First-principles data

At the r2SCAN on r2SCAN+rVV10 geometries level, a surface O atom (bonded to 3 Hf, and to Hf of the adsorbate; 0.4 Å below the adsorbate-free surface's top heavy atom) beside intact adsorbed Hf(NEtMe)4 on bare m-HfO2(-111) surface (coverage 0.76 per nm²) shows an atoms-in-molecules (AIM) charge on O in the ground state of -1.38 e and a QTAIM charge of O in the presence of the core hole, including the hole's charge of -0.84 e.
According to r2SCAN on r2SCAN+rVV10 geometries, an O atom (in C2H7HfO2; bonded to C and Hf; accepting an H bond from O; one of 2 alike) of the adsorbed product of the step O-Hf(OMe)3* → O-HfH(OMe)2* + H2C=O (earlier: Hf(OMe)4 monomer binds at O-H and loses OMe as MeOH) on α-cristobalite SiO2(101) with 4.9 single silanols per nm² (coverage 0.61 per nm²) (remark: the product may have lower forms) has an atoms-in-molecules (AIM) charge on O in the ground state of -1.24 e, a QTAIM charge of O in the presence of the core hole, including the hole's charge of -0.71 e, a number of electrons gained by the adsorbate on core-hole formation from Bader analysis, which overestimates the charge transfer of 0.16 and a spread of the O 1s initial-state shifts across like atoms (highest minus lowest) of 0.23 eV.
According to r²SCAN, a Hf atom occupying an In lattice site neighboring a Li atom occupying a Zn lattice site (Hf_In–Li_Zn) in IGZO (InGaZnO4) in No. 10 (Ga and Zn ordered in rows, charge 0, on the In site with 6 O at 2.17 to 2.23 Å) has a Bader charge of one O atom 1.2 Å from the defect center of -1.30 e, a Bader charge of one O atom 1.4 Å from the defect center of -1.33 e, an avg. Bader charge (2 O sites, 2.7 Å from defect center) of -1.31 e, a Bader charge of one Zn atom 2.8 Å from the defect center of 1.33 e, a Bader charge of one Ga atom 2.9 Å from the defect center of 1.93 e and an avg. Bader charge (3 O sites, 3.0 Å from defect center) of -1.32 e.
At the r2SCAN on r2SCAN+rVV10 geometries level, an O atom (bonded to C, and to Al of the surface) of intact adsorbed CoCp(CO)2 on am-Al2O3 with a surface OH concentration of 7.2 per nm² (coverage 0.90 per nm²) (remark: one small patch, and a learned potential made the glass; the surface is metastable, as it has a lower form) shows an atoms-in-molecules (AIM) charge on O in the ground state of -1.24 e, a QTAIM charge of O in the presence of the core hole, including the hole's charge of -0.75 e and a number of electrons gained by the adsorbate on core-hole formation from Bader analysis, which overestimates the charge transfer of 0.08.